amorphous oxide of Ga and Zn in the atomic ratio 2:1, Zn atom (bonded to 4 O at 1.90 to 2.00 Å), sample 5, generated by quenching, no defect introduced | r2SCAN with semicore states (remark: such values missed their lab check; a learned potential made the glass) | ⁶⁷Zn C_Q -13.6 MHz
amorphous oxide of Ga and Zn in the atomic ratio 1:5, Zn atom (bonded to 4 O at 1.88 to 2.12 Å), sample 3, generated by quenching, no defect introduced | r2SCAN with semicore states (remark: such values missed their lab check; a learned potential made the glass) | ⁶⁷Zn C_Q 26.4 MHz
In-Ga-Zn oxide (amorphous, 2:3:1 metal atomic ratio), Zn atom (bonded to 4 O; 2.79 Å from the defect) at an O vacancy (charge +2; the missing O was bonded to 1 In and 2 Ga; nearest metals Ga at 2.3 Å, Ga at 2.4 Å, In at 2.6 Å, Zn at 2.8 Å and Ga at 3.1 Å) | HSE06 on r2SCAN geometries (remark: such values missed their lab check; a learned potential made the glass; includes a lasting rearrangement of the glass) | ⁶⁷Zn C_Q 18.0 MHz
In-Ga-Zn oxide (amorphous, 5:1:6 metal atomic ratio), Zn atom (bonded to 4 O; 3.69 Å from the defect) at an O vacancy (charge 0; the missing O was bonded to 1 In and 3 Zn; nearest metals In at 1.8 Å, Zn at 1.9 Å, Zn at 2.1 Å, Zn at 2.7 Å and Zn at 3.7 Å) | LAK on r2SCAN geometries (remark: such values missed their lab check; a learned potential made the glass) | ⁶⁷Zn C_Q -22.3 MHz